A neutral platinum monovacancy in Mo$_{9}$Pt$_{2}$Ag (P2/m) (24-atom supercell, elemental reference states) was studied in PBEsol, where its E$_{f}$ equals 4.17 eV.
Within PBEsol, a neutral Ti vacancy in TiNbAlN (P-6m2) (32-atom cell, from the pure elements) is found to have an E$_{f}$ of 3.26 eV.
Neutral hydrogen in an interstitial position in La$_{2}$PtPdP$_{2}$ (P$\bar{6}$m2) (24-atom supercell, elemental reference states) was studied in vdW-DF3-opt1 (remark: doubtful: it includes the strain energy of another functional's geometry), where its E$_{f}$ equals 0.00 eV.
A neutral iridium monovacancy in Fe$_{7}$Ir (I4/mmm) (supercell size: 32 atoms, chemical potential limit: Ir-rich) was studied in r²SCAN+rVV10, where its E$_{f}$ equals 3.07 eV.